Computed values

r²SCAN+D3(BJ)-ATM predicts that chlorine replacing boron (ClB) in Y2Ru2BSi2 (space group C2/m, no. 12) (1 in 4) has a density of states within about 0.4 eV of the Fermi level of 0.441 states/eV per atom. HSE06 gives the Pb3CdTe4(11-20) surface (space group R-3m, no. 166) (4.5 Å film) a theoretical smallest direct gap of 1.810 eV.